Calculated properties

We ran AFQMC on the volume (with the RPA's size correction) on BaF$_6$Sn (R$\bar{3}$m) and found that its V$_{AFQMC}$ is 14.85 Å³/atom, its auxiliary-field quantum Monte Carlo correction to the volume is 0.1 % and its bulk modulus K calculated with AFQMC is 56 GPa. When AsInO$_3$ (Pnma) is calculated with AFQMC on the volume (with the RPA's size correction), the V$_{AFQMC}$ is 12.34 Å³/atom, the auxiliary-field quantum Monte Carlo correction to the volume is -1.4 % and the bulk modulus K calculated with AFQMC is 131.8 GPa. We ran AFQMC on the volume (with the RPA's size correction and r2SCAN+rVV10's curve) on CuPt-ordered GaAlAs2 (R3m) and found that its V$_{AFQMC}$ is 22.76 Å³/atom and its bulk modulus K calculated with AFQMC is 79 GPa. When CdMgSe$_4$Zn$_2$ (I$\bar{4}$2m) is calculated with AFQMC on the volume (with the RPA's size correction and r2SCAN's curve), the V$_{AFQMC}$ is 24.77 Å³/atom and the bulk modulus K calculated with AFQMC is 59 GPa. We ran AFQMC on the volume (with the RPA's size correction) on Al$_2$CNOSc (R3m) and found that its V$_{AFQMC}$ is 11.21 Å³/atom, its auxiliary-field quantum Monte Carlo correction to the volume is 0.4 % and its bulk modulus K calculated with AFQMC is 187.3 GPa.